{"compound": "cubic ordered W0.5Mo0.5Cr", "space_group": "Fm-3m", "method": "r²SCAN", "site moments (W) [μB]": -0.22, "site moments (Mo) [μB]": -0.26, "site moments (Cr) [μB]": 0.44}
{"compound": "cubic MnPd7", "space_group": "Fm-3m", "method": "r²SCAN", "site moments (Mn) [μB]": 4.27}
{"compound": "Ca8In2Ga", "space_group": "C2/m", "method": "r²SCAN", "site moments (Ga) [μB]": -0.11}
{"compound": "rhombohedral Cr2VMoO6", "space_group": "R3", "method": "r2SCAN+U", "site moments (V) [μB]": -1.55, "site moments (Mo) [μB]": -1.67}
{"compound": "orthorhombic Sc8Zr", "space_group": "Fmm2", "method": "r²SCAN", "site moments (Zr) [μB]": -0.04}
{"compound": "rhombohedral KIn2NpCl6", "space_group": "R3", "method": "r2SCAN+rVV10", "site moments (Np) [μB]": 3.67}
{"compound": "tetragonal Sc3ZrCu2", "space_group": "P4mm", "method": "r²SCAN", "site moments (Zr) [μB]": 0.07}
{"compound": "rhombohedral Li2ZnCoF6", "space_group": "R3", "method": "r2SCAN+U", "site moments (Co) [μB]": 2.63}
{"compound": "monoclinic Na2UMoO6", "space_group": "P21/c", "method": "r2SCAN+U", "site moments (U) [μB]": 0.19, "site moments (Mo) [μB]": 1.06}
{"compound": "C32H36FeN4", "space_group": "P-1", "method": "r2SCAN+rVV10", "site moments (Fe) [μB]": 1.76}
{"compound": "orthorhombic K2Np2Se5", "space_group": "Cmce", "method": "r2SCAN+rVV10", "site moments (Np) [μB]": 3.11}
{"compound": "tetragonal MnIr4Ga3", "space_group": "I4/mmm", "method": "r²SCAN", "site moments (Mn) [μB]": 3.86, "site moments (Ir) [μB]": 0.17}
{"compound": "trigonal Cs3KMn2Br9", "space_group": "P-3m1", "method": "r2SCAN+U+rVV10", "site moments (Mn) [μB]": 4.30}
{"compound": "monoclinic NaFeVTe3", "space_group": "P21/m", "method": "r²SCAN", "site moments (Fe) [μB]": 3.18, "site moments (V) [μB]": -1.96}
{"compound": "triclinic Na4PuO4(OH)3·2H2O", "space_group": "P-1", "method": "r2SCAN+U", "site moments (Pu) [μB]": 1.01}
{"compound": "tetragonal Mn2Ni3IrGa2", "space_group": "P-4m2", "method": "r²SCAN", "site moments (Mn) [μB]": 3.66, "site moments (Ir) [μB]": 0.38}
{"compound": "tetragonal Mn2NiRh9", "space_group": "P4/mmm", "method": "r²SCAN", "site moments (Ni) [μB]": 1.00}
{"compound": "Sr2UTiS6", "space_group": "C2/m", "method": "r²SCAN", "site moments (U) [μB]": 1.47, "site moments (Ti) [μB]": 0.50}
{"compound": "orthorhombic YMnC2", "space_group": "Amm2", "method": "r²SCAN", "site moments (Y) [μB]": -0.06, "site moments (Mn) [μB]": 2.52, "site moments (C) [μB]": -0.05}
{"compound": "tetragonal Rh4Pt4In", "space_group": "I4/mmm", "method": "r²SCAN", "site moments (Rh) [μB]": 0.20, "site moments (Pt) [μB]": 0.04}
{"compound": "rhombohedral K4Sc3PaS8", "space_group": "R-3m", "method": "r²SCAN", "site moments (Sc) [μB]": 0.09, "site moments (Pa) [μB]": 1.00}
{"compound": "monoclinic C14H12CuN4O4", "space_group": "P21/c", "method": "r2SCAN+rVV10", "site moments (Cu) [μB]": 0.65}
{"compound": "trigonal Li4Zn2F9", "space_group": "P-3c1", "method": "r²SCAN", "site moments (Zn) [μB]": 0.15}
{"compound": "tetragonal Ca2FeRuB2", "space_group": "P-4m2", "method": "r2SCAN+rVV10", "site moments (Fe) [μB]": 1.98, "site moments (Ru) [μB]": 0.14, "site moments (B) [μB]": -0.08}
{"compound": "trigonal CsCr2Cl6", "space_group": "P-31m", "method": "r2SCAN+U+rVV10", "site moments (Cr) [μB]": 3.14}
{"compound": "monoclinic Rb3CeTh2Se6", "space_group": "C2/m", "method": "r2SCAN+rVV10", "site moments (Ce) [μB]": 1.15, "site moments (Th) [μB]": 0.09}
{"compound": "K4NaF6", "space_group": "R-3c", "method": "r²SCAN", "site moments (F) [μB]": 0.17}
{"compound": "tetragonal SrCaRuO4", "space_group": "I4mm", "method": "r²SCAN", "site moments (Ru) [μB]": 1.09}
{"compound": "tetragonal CoRh4ZnGa2", "space_group": "P4/mmm", "method": "r²SCAN", "site moments (Co) [μB]": 2.30, "site moments (Rh) [μB]": 0.30}
{"compound": "cubic TaNbVRu", "space_group": "F-43m", "method": "r²SCAN", "site moments (Ta) [μB]": -0.10, "site moments (Nb) [μB]": -0.16, "site moments (V) [μB]": 0.90, "site moments (Ru) [μB]": 0.09}
{"compound": "trigonal Ba3Gd2IrO9", "space_group": "P-3m1", "method": "r²SCAN", "site moments (Gd) [μB]": 6.78, "site moments (Ir) [μB]": -1.17}
{"compound": "rutile PdO2", "method": "r²SCAN", "site moments (Pd) [μB]": 0.05, "site moments (O) [μB]": 0.04}